Calculated properties

Crystal, Symmetry, Theory, RbGa₃–CsGa₃ mixing energy (I4̄m2 endmembers as reference) [meV atom⁻¹]
CsRb₂Ga₉, I4̄m2, PBE, 2.520